crystal, theory, remark, relative stability of substitutional Ru (energy above the lowest-energy Ru state there) [eV], energy of the Ru–vacancy pair on the Mo lattice sites above the Ru ground-state configuration there [eV]
diffusive transport of ruthenium along the Σ3[1-10](112) symmetric tilt GB in molybdenum (bcc), RPBE, the same calculation in r2SCAN missed its lab check, 0.00, 2.25